Computed values

[r2SCAN] amorphous GaZnO_x (Ga/Zn = 2/1), O atom (bonded to 2 Ga and 1 Zn; 3.58 Å from the defect) at an O vacancy holding one H (charge +1; as H on metal; the missing O was bonded to 2 Ga and 1 Zn; nearest metals Ga at 1.6 Å, Zn at 2.4 Å, Ga at 2.4 Å, Ga at 3.1 Å and Ga at 3.1 Å) (remark: such values missed their lab check; a learned potential made the glass): quadrupole coupling C_Q of ¹⁷O = 5.66 MHz, field-gradient asymmetry η = 0.07